amorphous mixed oxide of indium, gallium and zinc in the atomic proportions 2:1:2, In atom (neighbours O at 2.10, 2.13, 2.13, 2.14 and 2.15 Å; nearest metal Zn at 2.97 Å), no defects, quench #3; r2SCAN meta-GGA (remark: not checked against measurements; a learned potential made the glass); In 1s binding energy shift without final-state effects, relative to the In average in the defect-free film -0.26 eV
Si, pair made of a lattice vacancy and N at a substitutional site (VSi–NSi), charge 0, spin 1/2, about Cs symmetry, nucleus: Si with 4 Si at 2.35 to 2.36 Å, 5.88 Å from the atom with the most spin; DD-PBE0 on HSE06 geometries; net unpaired spin inside the atomic Voronoi polyhedron 0.015 electrons
I⁺ fragment ion production via e⁻ + RhI(CO)2 → Rh(CO)2 + I⁺ + 2e⁻ in the gas phase; r2SCAN-D4//ωB97X-D3(BJ) (remark: not checked against measurements; includes a large, rough spin-orbit shift); 0 K thermochemical threshold energy 13.14 eV
hydroxylated monoclinic ZrO2(-111) facet bearing 4.5 bridging OH groups per square nanometer, reaction Hacac → acac* + H* (by O-H scission; Hacac = acetylacetone (enol)), 1.33 nm² supercell, gas pressure 10 Pa; transition-state theory on ωB97M-V//r2SCAN+rVV10 (remark: r2SCAN+rVV10 missed its lab check on sticking probabilities; a lower path may exist); base-10 logarithm of the unimolecular rate constant from the adsorbed state in s⁻¹ at 250 °C 12.1
rutile (TiO2), pair made of H at an interstitial site and a Ti vacancy (H(i)–V(Ti)), charge -3, atom: O with 2 Ti at 1.80 to 1.81 Å, 2.1 Å from the defect; PBEsol ΔSCF on r2SCAN geometries (remark: such values missed their lab check); O 1s core-electron binding energy shift (ΔCEBE) relative to the pristine lattice -0.35 eV
amorphous MoO3 with 4.1 OH per nm² (a model of molybdenum's native oxide), inhibitor layer of butanethiol (bound by BuSH + OH* → C4H9S* + H2O), 1.46 nm² cell, 0.7 molecules per nm²; r2SCAN+rVV10 (remark: one patch of a glass that a learned potential made; this layer may not form); highest occupied state of the slab referenced to the vacuum level -7.64 eV; slab CBM position on the absolute (vacuum) energy scale -5.77 eV
GaP (F-43m, no. 216), shear displacement of 1/2[1-10] across the (111) slip plane, on the shuffle plane, slip plane compressed equibiaxially by 2%; PBEsol on r2SCAN geometries (remark: not checked against measurements); unstable SFE with both in-plane and out-of-plane relaxation 1206 mJ/m²
dissociative electron ionisation of isolated Ir(C2H4) (products: Ir, C2H4⁺, 2 e⁻); B2GP-PLYP-D3(BJ)//ωB97X-D3(BJ) (remark: not checked against measurements; includes a large, rough spin-orbit shift); 0 K thermochemical threshold energy 12.44 eV
the reaction Mo(PF3)6* → Mo(PF3)5* + PF3* on Si-terminated Mo3Si(110); harmonic transition-state theory on RPBE//rev-vdW-DF2 (remark: a ligand is bound by another atom than usual); log10(k_rev/s⁻¹) at 300 °C, per site at unit coverages 5.1
S at the coincidence-site interface formed by joining Cu(111) to Ru(0001), 1 solute per 0.72 nm², 13:12 surface unit cell match, twist angle 16.1°, Ru strain -2.7% and -2.7%; RPBE (remark: the same calculation in r2SCAN missed its lab check; an idealized interface, with no sites tried inside the Ru; the conductor would break within itself first); solute-induced change in the work of separation per solute atom in the Rice-Wang model, solute on the Ru side after fracture (negative = embrittling) -2.55 eV
ordered Hf0.5Zr0.5O2 (Pc, no. 7), substitutional La on the Zr site (LaZr), polar orthorhombic phase, Hf and Zr in alternate (001) planes, charge 0, spin 1/2, about C1 symmetry, nucleus: Hf with 7 O at 2.02 to 2.27 Å, 4.02 Å from the atom with the most spin; r2SCAN on HSE06 geometries (remark: a lower, rearranged state exists; the isotropic part lacks core polarization); isotropic component of the ¹⁷⁷Hf hyperfine tensor 13.2 MHz; axial hyperfine constant b of hafnium-177 with A∥ = a + 2b 4.94 MHz
wurtzite AlN with 33.3% Gd on the cation sublattice, 0% biaxially strained (0001) film, disorder represented by a single Al32Gd16N48 SQS, concerted polarization flip through the flat-layered hexagonal structure; DFT (PBEsol) (remark: not checked against measurements); activation barrier for ferroelectric switching 341.6 meV per formula unit; reaction energy of polarization switching, E_final − E_initial, without dopant rearrangement 2.2 meV per formula unit
fluorosilicate glass (SiOF) with 7 atomic percent fluorine (model composition Si36F8O68), one HF molecule, passing through a ring of 8 Si and 8 O at one periodic cell's bottleneck, centred 2.23 Å from the nearest atom of the undisturbed structure, closest contact 1.76 Å between H of the gas and O of the glass; r2SCAN on r2SCAN+rVV10 geometries (remark: not checked against measurements; the glass is a bond-switching model); activation energy for permeation, from the gas phase to the top of the easiest path through the glass 0.01 eV; Ea for diffusion (highest transition state on the easiest route through the glass vs. the most stable site) 0.35 eV
bare TiN(100), C atom (bonded to H and 2 C) of intact adsorbed acetylacetone (enol), coverage 0.86 per nm²; PBEsol ΔSCF on r2SCAN+rVV10 geometries (remark: not checked against measurements); core-level C 1s binding-energy shift (relative to C bonded to H and 2 C in gaseous Hacac, after adding the adsorbate-free surface's work function) -2.80 eV
a-SiO2 surface with OH coverage of 4.1 nm⁻², etch step (*O)3SiF + H2S(g) → (*O)2SiF(SH) + *OH (H2S breaking the Si-O back bond), Si site with initial bond lengths Si-F 1.58 Å and Si-O 1.60, 1.61, 1.63 Å, breaking the 1.63 Å bond, 1.45 nm² cell; r2SCAN+rVV10 (remark: one patch of a glass that a learned potential made; one site of one small amorphous model; the reference surface relaxed to a lower form; the surface is metastable, as it has a lower form); E_HOMO (slab, before reaction, vs. vacuum) -8.31 eV; pre-reaction lowest unoccupied energy level of the slab with respect to vacuum -2.09 eV; difference in outward supercell dipole between the transition state and the starting surface (TS minus surface) 0.11 e Å
scission of SiI2* into SiI* and I* on the (100) face of the δ phase of Ni2Si terminated by Ni (axes b < a < c); optB88-vdW//rev-vdW-DF2 (remark: the same calculation in rev-vdW-DF2 missed its lab check; the saddle has no imaginary mode on a rigid slab); Ea,app (from the gas-phase reactant) -3.45 eV
gaseous InH(OH), name: hydrido(hydroxo)indium; ωB97X-D3(BJ); harmonic vibrational wavenumber (mode 1 of 6, in increasing order) 371 cm⁻¹; harmonic vibrational wavenumber (mode 2 of 6, in increasing order) 424 cm⁻¹; harmonic vibrational wavenumber (mode 3 of 6, in increasing order) 578 cm⁻¹; harmonic vibrational wavenumber (mode 4 of 6, in increasing order) 740 cm⁻¹; harmonic vibrational wavenumber (mode 5 of 6, in increasing order) 1645 cm⁻¹; harmonic vibrational wavenumber (mode 6 of 6, in increasing order) 3903 cm⁻¹
gaseous NbS⁺, cation of: niobium monosulfide; ωB97M-V//ωB97X-D3(BJ); spin degeneracy of the electronic ground state 3
In3AlAs4 (P-43m), Fe on Al's site, an ordered alloy; HSE06 hybrid DFT (remark: this method missed its lab check on levels); ZPL position for electron capture by a center of charge 0 0.58 eV; E_rel (e⁻ capture at q = 0) 0.12 eV; peak photon energy emitted if electron capture by the 0 charge state is radiative 0.46 eV; luminescence band width at 300 K for capture of an electron by the defect with charge 0 0.18 eV
pristine Cu(111), reaction Hf(OiPr)4 → C12H27HfO4* + H* (by C-H scission; Hf(OiPr)4 = tetraisopropoxohafnium) at a full inhibitor layer of aniline (bound by aniline → C6H6N* + ½ H2; 5.4 per nm²), less one molecule per cell,, 1.48 nm² supercell, gas pressure 10 Pa; transition-state theory on r2SCAN+rVV10 (remark: not checked against measurements; with estimated vibrations); activation energy for reaction out of the adsorbed state from the Arrhenius equation at 250 °C 1.49 eV; log10 of the pre-exponential factor for the reaction from the adsorbed state in s⁻¹ at 250 °C 11.9; base-10 logarithm of the unimolecular rate constant from the adsorbed state in s⁻¹ at 250 °C -2.4; log10 of the rate constant of the reverse reaction in s⁻¹ at 250 °C 6.1; log10 of the reaction probability at 250 °C -15.0
Ru substituting for one Al atom at a depth of 2.2 Å in Al/Ir-terminated IrAl(110); BEEF-vdW on rescaled rev-vdW-DF2 geometries (remark: the same calculation in rev-vdW-DF2 missed its lab check on pure metals); substitutional energy of Ru at the Al site (μ_Ru and μ_Al from the pure solids) 3.60 eV; ΔE_seg (this site minus the equivalent site at 4.4 Å depth) -0.37 eV
GaAs, pair made of a Ga vacancy and an As vacancy (VGa–VAs), charge -1, spin 1/2, about Cs symmetry, nucleus: As with 4 Ga at 2.44 to 2.49 Å, 2.47 Å from the atom with the most spin, mean of 2 alike; HSE06 hybrid DFT (remark: this charge is never the stable one; the isotropic part lacks core polarization; in a test radical the isotropic part was over 25% off the all-electron value); isotropic hyperfine coupling to arsenic-75 42.8 MHz; ⁷⁵As dipolar hyperfine coupling A_dip (A∥ = A_iso + 2A_dip) 13.0 MHz
amorphous Ga-Zn oxide (Ga:Zn = 1:2), O atom (neighbours Ga at 1.90 Å (which has 3 O), Zn at 1.97 Å (4 O), Zn at 2.02 Å (4 O), Zn at 2.05 Å (4 O); 2.77 Å from the defect) at an O vacancy (charge +1; the missing O was bonded to 1 Ga and 3 Zn; nearest metals Ga at 1.7 Å, Zn at 1.8 Å, Zn at 2.6 Å, Zn at 2.6 Å and Zn at 3.5 Å); LAK on r2SCAN geometries (remark: not checked against measurements; a learned potential made the glass; this form is never the stable one in HSE06); isotropic component of the ¹⁷O hyperfine tensor -64.1 MHz; smallest-magnitude principal value of the ¹⁷O hyperfine tensor -52.3 MHz; ¹⁷O hyperfine coupling Ayy (intermediate-magnitude principal value) -52.5 MHz; largest-magnitude principal value of the ¹⁷O hyperfine tensor -87.5 MHz
reaction Ta(N(CH3)2)2N* + H* → Ta(N(CH3)2)N* + HN(CH3)2* on N-terminated ε-TaN(10-11); harmonic transition-state theory on RPBE//rev-vdW-DF2 (remark: the saddle is only one stage's, and another may be higher; DFT didn't follow the whole path); log10(kf/s⁻¹) at 200 °C, per site at unit coverages -9.8; log10(kf/s⁻¹) at 300 °C, per site at unit coverages -5.7; log10(kf/s⁻¹) at 400 °C, per site at unit coverages -2.8; log10(k_rev/s⁻¹) at 300 °C, per site at unit coverages 2.6
O vacancy in an m-ZrO2(010) stack contacted on both sides by TiN(001) electrodes, in monoclinic ZrO2, 4.3 Å from the outermost electrode layer at interface 2, site with 3 Zr nearest neighbours, areal density 9.2×10¹³ cm⁻²; r2SCAN meta-GGA (remark: one site in one model); defect-to-electrode electron transfer (Bader charge analysis) 0.09; shortest Zr···Zr distance across the vacancy site 3.23 angstrom
regular Hf-O bond near the a-HfO2/a-SiO2 interface, 2.1 Å into the amorphous HfO2 from interface 1, total charge 0, reaction: among the atoms of Hf-O + H2O, a step that breaks Hf-O, Hf-O, Hf-O and O-H and forms Hf-O, Hf-O, Hf-O, Hf-O, Hf-O and O-H; r2SCAN+rVV10 (remark: one path at one site in one model; a more direct path may be much lower; not checked against measurements); ΔE‡ (forward) 2.28 eV; barrier height for the reverse reaction 0.85 eV
fluorinated (-111) surface of monoclinic HfO2 with 18.3 F atoms per nm², surface Hf atom (bonded to 4 F and 4 O; 2.2 Å below the adsorbate-free surface's top heavy atom) beside intact adsorbed EtSH, surface coverage 0.76 nm⁻²; r2SCAN+rVV10 (remark: the surface is metastable, as it has a lower form; a bond of the surface opens); Hf-F bond length (min) 1.90 angstrom; maximum bond distance r_max(Hf–F) 2.23 angstrom; Hf-O bond length (min) 2.10 angstrom; maximum bond distance r_max(Hf–O) 2.39 angstrom
initially bare Ge(100), with buckled dimers (p(2×2)), after adsorbing 12.5 Cl per nm², reaction Cl(g) → Cl(surface), 1.28 nm² cell; RPBE//r2SCAN+rVV10 (remark: r2SCAN+rVV10 missed its lab check on metals; a rebuilt layer, which a real surface needn't reach); cumulative average reaction energy up to this coverage, starting from zero -2.62 eV
Σ9 (114)[1-10] symmetric tilt bicrystal of bcc W with interstitial O at the grain boundary, 0.21 nm² of GB area per O atom, stretched perpendicular to the GB plane at 0 K, in-plane lattice parameters fixed, bicrystal of 34 sites, 4.5 Å minimum width, GBs 13 Å apart, strain measured from the undoped bicrystal length, tension taken as positive; RPBE (remark: not fully relaxed); normal stress at 15% strain 12.7 GPa
gaseous HfF(NH2), name: amidofluorohafnium; ωB97M-V//ωB97X-D3(BJ) (remark: not checked against measurements); vertical electron detachment energy of the anion 0.49 eV
non-crystalline InGaZnO4 formed by cooling at 270 kelvin per picosecond, O atom (bonded to 3 In and 1 Zn; 2.63 Å from the defect) at interstitial H (charge -1; as H on metal; nearest metals In at 1.9 Å, In at 1.9 Å, Zn at 2.9 Å, Ga at 3.1 Å and Zn at 3.7 Å); HSE06 on r2SCAN geometries (remark: such values missed their lab check; a learned potential made the glass; usually not the lowest form at this charge); C_Q(¹⁷O) -1.89 MHz
CN_ad → Cad + N_ad on the (321) surface of Mo; harmonic transition-state theory on rev-vdW-DF2 (remark: this method missed its lab check on barriers); base-10 logarithm of the forward reaction rate constant in s⁻¹ at 200 °C 1.3; base-10 logarithm of the forward reaction rate constant in s⁻¹ at 300 °C 3.3; base-10 logarithm of the forward reaction rate constant in s⁻¹ at 400 °C 4.7; log10(k_rev/s⁻¹) at 300 °C, per site at unit coverages 1.4